First-principles data

tetragonal HfTaMnAu9 (space group I4/mmm, tetragonal) by DFT (r2SCAN) → volume 17.8 Å³/atom
Ge2Si (space group I41/amd) by DFT (PBEsol) → volume 21.9 Å³/atom
orthorhombic Cu2HgGeTe2S2 (space group Fmm2, orthorhombic) by optB88-vdW → volume 24.9 Å³/atom
monoclinic Zr4Ta2NbVGe4 (space group C2/m, monoclinic) by PET-OMAD-S (machine-learned potential) → volume 17.8 Å³/atom
orthorhombic TaWMo4RuIr (space group Pmm2, orthorhombic) by PET-OMat-S (machine-learned potential) → volume 15.8 Å³/atom
rhombohedral SmTlS2 (space group R-3m, rhombohedral) by DFT (PBEsol) → volume 26.0 Å³/atom
LuGaO3 (space group R-3c) by r2SCAN+D3(BJ)-ATM → volume 10.7 Å³/atom
cubic Sr3InO (space group Pm-3m, cubic) by vdW-DF3-opt2 → volume 27.5 Å³/atom